Computed values

At the DFT (r2SCAN) level, Na2SSnTe2 (No. 156) (on the lattice of Ag2SnSTe2) shows a lowest zone-center optical phonon frequency (negative if imaginary) of 63.33 cm-1.
According to HISS, BiPSc2 (No. 194) has a lowest zone-center optical phonon frequency (negative if imaginary) of 61.97 cm-1.